Computed values

[HSE06 (relaxed in HSE06) + transition-state theory with r2SCAN prefactors] oxygen vacancy in amorphous mixed Ga–Zn oxide, metal ratio Ga:Zn = 1:1, structure 7, 162 atoms per cell (remark: a learned potential made the glass; not checked against measurements): log10 of the effective defect diffusivity in cm²/s at 100 °C, Fermi level at the conduction band minimum, including trapping at charge 0 = -28.0, log10 of the effective defect diffusivity in cm²/s at 200 °C, Fermi level at the conduction band minimum, including trapping at charge 0 = -22.1, log10 of the effective defect diffusivity in cm²/s at 300 °C, Fermi level at the conduction band minimum, including trapping at charge 0 = -18.3, log10 of the effective defect diffusivity in cm²/s at 400 °C, Fermi level at the conduction band minimum, including trapping at charge 0 = -15.6
[HSE06 + transition-state theory with r2SCAN prefactors] interstitial H in amorphous In-Ga oxide (In:Ga = 3:1), mean over samples (remark: a learned potential made the glass; the activation energy is too high, to judge by measurements): lg(D / cm² s⁻¹) at 100 °C for q = +1 = -18.1, lg(D / cm² s⁻¹) at 200 °C for q = +1 = -14.6, lg(D / cm² s⁻¹) at 300 °C for q = +1 = -12.3, lg(D / cm² s⁻¹) at 400 °C for q = +1 = -10.8
[HISS + transition-state theory with r2SCAN prefactors] interstitial H in amorphous Ga2O3, 180-atom sample no. 8 (remark: a learned potential made the glass; the activation energy is too high, to judge by measurements; the highest saddle's energy is only estimated): lg(D / cm² s⁻¹) at 100 °C for q = +1 = -19.4, lg(D / cm² s⁻¹) at 200 °C for q = +1 = -15.8, lg(D / cm² s⁻¹) at 300 °C for q = +1 = -13.4, lg(D / cm² s⁻¹) at 400 °C for q = +1 = -11.6
[DD-PBE0 + transition-state theory with r2SCAN prefactors] an O vacancy in amorphous In-Ga-Zn oxide (In:Ga:Zn = 1:3:6), 154-atom sample no. 1 (remark: a learned potential made the glass; not checked against measurements): lg(D / cm² s⁻¹) at 100 °C for q = +2 = -24.2, lg(D / cm² s⁻¹) at 200 °C for q = +2 = -19.2, lg(D / cm² s⁻¹) at 300 °C for q = +2 = -15.8, lg(D / cm² s⁻¹) at 400 °C for q = +2 = -13.5